Calculated properties

Crystal  Space group  System  Functional  Remark  Result
gallium antimonide (GaSb)  F$\bar{4}$3m, No. 216  under (111)[1$\bar{1}$0] shear, all other stress components relaxed  r²SCAN  -  strain energy (at 21% shear strain) 101.6 meV/atom; strain energy (at 24.5% shear strain) 132.0 meV/atom; strain energy (at 28% shear strain) 163.5 meV/atom; strain energy (at 31.5% shear strain) 195.2 meV/atom; strain energy (at 35% shear strain) 225.7 meV/atom
indium(III) phosphide (InP)  F$\bar{4}$3m, No. 216  ordered Sn-for-In substitution (1 per 8 In sites), In$_{7}$SnP$_{8}$ (F$\bar{4}$3m), uncharged cell, stretched in the [111] direction with all other strains free to relax  r²SCAN  -  transverse strain (perpendicular to the load and to [1-10], at 15% tensile strain) -2.8 %; transverse strain (perpendicular to the load and to [1-10], at 17.5% tensile strain) -2.9 %; transverse strain (perpendicular to the load and to [1-10], at 18.8% tensile strain) -2.9 %; transverse strain (perpendicular to the load and to [1-10], at 20% tensile strain) -2.8 %
low-density non-crystalline InGaZnO$_{4}$ (mass density 5.53 g/cm³)  -  O atom (neighbours Zn at 1.92 Å (which has 3 O), In at 2.07 Å (6 O), In at 2.14 Å (4 O); 2.65 Å from the defect) at an O vacancy with one H 2.2 Å away (charge -1; as H on metal; the missing O was bonded to 2 In and 1 Ga; the metals nearest to the vacant site are In at 1.4 Å, In at 1.9 Å, Ga at 2.9 Å, Zn at 3.0 Å and Ga at 3.1 Å)  r²SCAN  such values missed their lab check; a learned potential made the glass; it may ionize in a larger cell; metals trap two of the electrons, and in HSE06 such forms are almost never as stable as charge +1  quadrupole coupling C_Q of ¹⁷O 4.34 MHz; field-gradient asymmetry η 0.37
rutile SnO2  P42/mnm  Ag on Sn's site, charge -1, spin 1, about D2h symmetry, nucleus: Sn with 6 O at 2.02 to 2.08 Å, 3.19 Å from the atom with the most spin, mean of 2 alike  r2SCAN on HSE06 geometries  -  net spin on the atom (in its Voronoi cell) 0.000 electrons